Computed values

When the initial uptake of (2,4-dimethylpentadienyl)(ethylcyclopentadienyl)ruthenium after the inhibitor butylphosphonic acid (100 Pa; a full layer wherever it stays) on bare TiN(100) versus amorphous SiO2 with 4.1 OH per nm² (precursor at 10 Pa) is calculated with transition-state theory on rev-vdW-DF2//r2SCAN+rVV10 (no better than guessing on published processes) (remark: this method missed its lab check on sticking probabilities; first steps on ideal surfaces, not a film's selectivity; one patch of a glass that a learned potential made; the slab has a lower form; this approach missed its lab check on selectivity; uptake on SiO2 is rough; uptake on TiN(100) may be too low), the lg of the uptake rate on TiN(100) relative to that on SiO2, at 150 °C is -90.0 and the lg of the uptake rate on TiN(100) relative to that on SiO2, at 350 °C is -60.2.